First-principles data

* ScZr2Bi in Cmcm: r2SCAN formation energy -0.47 eV atom⁻¹
* InAl2As3 in Cmc21: PBEsol harmonic average of the effective mass of holes over crystal directions 0.207 mₑ, GH 33.84 GPa, E_VRH 86.82 GPa, energy relative to the composition-weighted average of InAs and AlAs in their P63mc forms -0.969 meV per atom, VRH Poisson's ratio 0.283, theoretical Vickers hardness (Hv, empirical model) 5.109 GPa
* Cu2Sr3Ge3 in Cmcm: r²SCAN+rVV10 density of electronic states g(E) within roughly 0.4 eV on either side of the Fermi level 0.476 states/eV per atom
* Ru2GeSi in Fm-3m, neutral Ge-on-Ru antisite defect (GeRu), 32-atom cell: PBEsol density of electronic states g(E) within roughly 0.4 eV on either side of the Fermi level 0.306 states/eV per atom
* IrRuY4 in C2/c, Pd incorporated on the Ir sublattice (PdIr), 1 in 4: MS0 density of electronic states g(E) within roughly 0.4 eV on either side of the Fermi level 0.821 states/eV per atom
* (10-10) ZrYP2 surface in R-3m, 5.5 Å film: HSE06 density of electronic states g(E) within roughly 0.2 eV on either side of the Fermi level 0.594 states/eV per atom
* Rh2Mg2Sr in I4/mmm: LDA density of electronic states g(E) within roughly 0.4 eV on either side of the Fermi level 0.586 states/eV per atom
* (010) Al2GaRu3 surface in Cmmm, 19.0 Å film: r²SCAN+SOC density of electronic states g(E) within roughly 0.2 eV on either side of the Fermi level 0.866 states/eV per atom
* BaB2VO6 in R-3: HISS (remark: doubtful) theoretical largest energy gap near the Fermi level 3.863 eV
* Mg7Zn in P3m1, neutral Mg vacancy (site 3 of 3), 72-atom cell, Mg-rich: PBEsol E_f 0.78 eV
* LaNi2Ga in R-3m, (10-10) surface, 12.0 Å film: PBEsol theoretical Eg 0.00 eV
* Al5Ag7Y in C2, neutral Al-on-Ag antisite defect (AlAg) (next to 5 Ag, 5 Al and 2 Y), 26-atom cell: PBEsol density of electronic states g(E) within roughly 0.4 eV on either side of the Fermi level 0.278 states/eV per atom